{"compound": "Cs1 Pb4 Rh1", "space_group": "I4/mcm", "method": "GGA-PBE", "V/N [Å3/atom]": 35.7}
{"compound": "Pt overlayer separated from the (110) face of GaP by 3 silicon planes", "method": "GGA-PBEsol", "log10 DOS at mid-gap [per eV and cm²]": 13.68, "interfacial work of separation [J m-2]": 2.44}